DFT results

Formula	Symmetry	Functional	Remark	LiAuH2–LiAuF2 mixing energy (R-3m endmembers as reference) [meV/atom]
monoclinic Au3Li3H4F2	Cm	PBEsol	doubtful: the cell and its end members may not have kept one structure	-50.00